- an N vacancy with added H near the interface of Si3N4 on Si(001), 0.3 Å into the amorphous Si3N4 from interface 1: HSE06 (remark: one site in one model; a metastable level; the defect moves or rebonds away from this site; includes a wider rearrangement of the stack; its depth differs with its charge; this method missed its lab check) +1/0 CTL with respect to the VBM of Si 0.68 eV
- 4H-silicon carbide, Be-F pair (Be_Si–F_C), 4H polytype, charge 0, spin 1/2, on the hexagonal site of Si and the quasi-cubic site of C, about C1 symmetry, nucleus: Si with 4 C at 1.87 to 1.89 Å, 2.92 Å from the atom with the most spin: PBEsol on HSE06 geometries (remark: this charge is never the stable one; the isotropic part lacks core polarization) ²⁹Si isotropic hyperfine coupling constant -42.1 MHz, ²⁹Si dipolar hyperfine coupling T (A∥ = a_iso + 2T) -1.66 MHz
- Ag migration along the Σ5 (310)[001] symmetric tilt grain boundary in fcc Rh: PBEsol (remark: the same calculation in r2SCAN missed its lab check) energy of substitutional Ag relative to the lowest-energy Ag configuration there 0.00 eV, energy difference between the substitutional Ag–vacancy pair on Rh sites and the most stable state of Ag there 1.25 eV, energy penalty for Ag as an interstitial or interstitialcy relative to its most stable state there 1.10 eV
- SiH3Cl* dissociation to SiH2Cl* + H* over Br-precovered (8.8 nm⁻²), Si-terminated C54-TiSi2(111), 1.36 nm² surface supercell: RPBE//rev-vdW-DF2 (remark: the surface itself rearranges; the layer rearranges into a lower form than its reference; the layer has a lower arrangement that the search missed; the barrier may be too high, as the path starts above the reactants' lowest state; counts from the reactant's rearranged layer; the top may be too high, as its layer is in a higher form than the reactant's; the search may have missed a lower arrangement of the layer; may include a further rebuilding of the surface; the layer is metastable; the reactant is unbound in this method, so this means little) forward activation barrier from the adsorbed reactant 2.79 eV
- the gas-phase protolysis ZrF4 + CH3CH(CH3)OH → Zr(CH3CH(CH3)O)F3 + HF: ωB97X-D3(BJ) reacting Zr-F bond length in reactant 1 1.90 Å, first-reactant Mayer bond order for the Zr–F bond that undergoes reaction 0.92, Hirshfeld charge q_Zr in reactant 1 1.06 e, length of the reacting H–O bond in the second reactant 0.96 Å, Mayer bond order (MBO) of the reactive H–O bond in the second reactant 0.98
- amorphous SiO2 slab bearing 4.1 OH per square nanometer of surface, band of the O-H stretch of hydrogen-bonded OH bonded to Si (the higher in wavenumber of 2 such; one mode per cell) at the reacting site after the step O-H* + O-Hf(OH)3* → (O)2Hf(OH)2* + H2O (earlier: HfCl4 binds at O-H and loses Cl as HCl, then H2O replaces the grafted group's Cl with OH, releasing HCl (three times)), 1.5 nm² supercell: PBEsol (remark: not checked against measurements; one small patch, and a learned potential made the glass; the product may have lower forms) IIR per cell (E ⊥ surface) 9.5 km/mol
- clean TiN(100) slab, surface N atom (bonded to 5 Ti, and to W of the adsorbate; level with the adsorbate-free surface's top heavy atom) beside reacted WCl6 (split into Cl4W (on N and Ti) and 2 × Cl (on Ti)), adsorption density 0.86 nm⁻²: RPBE ΔSCF on r²SCAN+rVV10 geometries (remark: its lab check passed, but had no case like this; other products may be lower) N 1s BE (vs. EF, one-point calibration to experiment) 397.95 eV, N 1s BE shift from the substrate signal 0.73 eV
- single Al adatom at an A step (with a square microfacet) of Zn(0001): transition-state theory on RPBE with r²SCAN+rVV10's prefactor (remark: the same calculation in r2SCAN+rVV10 missed its lab check on barriers; the adatom is metastable, as it's lower once it enters or rearranges the surface; only a scale, as the barrier is under 3 kT) downhill hop rate across the step edge, per path, 400 °C 1.8e+11 s⁻¹
- the aqueous cleavage of the Ta-O bond of TaO(OH)2-OTaO(OH)2 (a cluster model of Ta2O5) by acid hydrolysis with H3O⁺, 2 further explicit waters, etchant at 1 mol/L, hydrolysis: ωB97M-V/SMD//B3LYP-D4 (remark: this method missed its lab check; includes the metal's uptake of water; the metal may hold too few waters; forms with a further bridge, which can be much lower, were left out) ΔG of the reactant complex vs. separated reactants (25 °C) -87.4 kJ mol⁻¹
- atomic H adsorbed on Al/Ni-terminated NiAl(110) precovered with 4.3 N(CH3)2 per nm², 0.94 nm² cell: rev-vdW-DF2 minimum adsorbate–surface H–Ni distance 1.66 Å, minimum adsorbate–surface H–Al distance 2.03 Å
- bare Al(111), N atom (bonded to 2 C and Ti; one of 2 alike) of intact adsorbed Ti(NMe2)4, coverage 0.91 per nm²: r²SCAN ΔSCF on r²SCAN+rVV10 geometries (remark: not checked against measurements; partly dissociated, with a bond stretched by over 18%) initial-state part of the N 1s shift (relative to N bonded to 2 C and Ti in gaseous Ti(NMe2)4, after adding the adsorbate-free surface's work function) 1.55 eV
- hafnium (Hf) (space group P6_3/mmc), vanadium diffusing by the vacancy mechanism, on the Hf sublattice, in a pair with one Hf vacancy: r2SCAN local magnetic moment on V in the transition state 2.58 Bohr magnetons, defect relaxation volume in the saddle-point configuration -12.3 Å3, d_min(V-Hf) at the TS 2.58 Å
- bare NiSi(010), in the setting Pnma, whose b is the shortest axis, intact adsorbed SiH2(NHtBu)2, coverage 0.44 per nm²: r²SCAN on r²SCAN+rVV10 geometries (remark: the thin slab distorts; the surface is metastable, as it has a lower form) Φ (with adsorbate) 3.90 eV
- H2O adsorbed on Ru(0001) precovered with 11.8 F per nm², 1.02 nm² cell: rev-vdW-DF2 q_Bader(ads) 0.19 e, adsorption-induced work function change -0.16 eV, top harmonic vibrational frequency of the adsorbed species 3274 cm^-1
- surface dissociation step C2H6(ad) → 2 CH3(ad) on tungsten(110): RPBE//rev-vdW-DF2 (remark: only an estimate, as no saddle converged) Ea,app (from the gas-phase reactant) 1.70 eV
- dissociation of adsorbed SiI3N(C(CH3)(NCH(CH3)2))(CH(CH3)2) into adsorbed iPr-amd and adsorbed SiI3 on Co/Si-terminated CoSi2(110), iPr-amd: N,N'-diisopropylacetamidinate: optB88-vdW//rev-vdW-DF2 (remark: the same calculation in rev-vdW-DF2 missed its lab check; a lower, chelated state may have been missed) forward activation barrier from the adsorbed reactant 1.30 eV